formula & case & method & remark & normal stress (at 14.25% strain) [GPa] & normal stress (at 15% strain) [GPa] & normal stress (at 23.25% strain) [GPa] & normal stress (at 24% strain) [GPa] \\
\hline
S segregated to a substitutional site at the Σ5 (210)[001] STGB in fcc Cu & areal density of 1 S per 0.14 nm² of interface, extension normal to the interface at 0 K, in-plane cell vectors frozen, 30-site bicrystal, minimum width 3.6 Å, interfaces 12 Å apart, strain relative to the S-free bicrystal length, tensile stress positive & r2SCAN & not fully relaxed & 7.1 & 6.8 & 9.6 & 6.6 \\